Calculated properties

r2SCAN on r2SCAN+rVV10 geometries run on unsupported w-ZnO(0001) film (P6_3mc, 7 cation layers), 2×2 cell, with 2 × (OH⁻ added on the positive face and H⁺ added on the negative face), doped with 1 Ga for Zn and 1 N for O per 36 Å² cell, dopants in the middle layers (remark: not checked against measurements) finished: solution energy (taking up β-Ga2O3 and NH3 and giving off wurtzite ZnO and H2O) = 1.480 eV per Ga
binary-encounter-Bethe (BEB) theory on Hartree-Fock orbitals with an ωB97M-V threshold run on gaseous S(OtBu)2, name: bis(tert-butoxo)sulfur (remark: this method missed its lab check) finished: peak total electron-impact ionisation cross-section = 26.6 Å²
r2SCAN on r2SCAN+rVV10 geometries run on Mo(110)-(2×1) with 0.5 ML of O in threefold hollow sites, surface Mo atom (bonded to O and 10 Mo, and to O of the adsorbate; 1.1 Å below the adsorbate-free surface's top heavy atom; one of 3 alike) beside reacted Ti(OiPr)4 (split into C9H21O3Ti (on Mo and O) and C3H7O (on Mo)), at a coverage of 0.55/nm² (remark: other products may be lower) finished: Bader charge on Mo in the ground state = 0.62 e, Bader charge of Mo with the core hole (hole charge included) = 0.17 e, initial-state Mo 3d5/2 CLS range over like atoms (max − min) = 0.09 eV
r2SCAN+rVV10 run on α-cristobalite SiO2(101) surface with 4.9 single silanol groups per nm², band of the bend of OH bonded to Hf and Si (one mode per cell) at the reacting site after the step O-SiMe3* + HfCl4 → O-HfCl3* + SiMe3Cl (earlier: SiMe3(NMe2) binds at O-H and loses NMe2 as HNMe2), 1.6 nm² surface cell (remark: not checked against measurements; the product may have lower forms) finished: infrared intensity per cell for polarization perpendicular to the surface = 140 km/mol